{"compound": "Hf₃O₄H₄", "space_group": "P2₁/m", "method": "the RPA on the volume (on r2SCAN's orbitals)", "RPA atomic volume [Å^3/atom]": 8.74}
{"compound": "Ru₃Si", "space_group": "P4/mmm", "method": "the RPA on the volume (on r2SCAN's orbitals)", "RPA atomic volume [Å^3/atom]": 13.14}
{"compound": "K₂Nb₄O₁₁", "space_group": "P1", "method": "the RPA on the volume (on r2SCAN's orbitals)", "RPA atomic volume [Å^3/atom]": 12.62}
{"compound": "La₂HfO₅", "space_group": "C2/c", "method": "the RPA on the volume (on r2SCAN's orbitals)", "RPA atomic volume [Å^3/atom]": 14.06}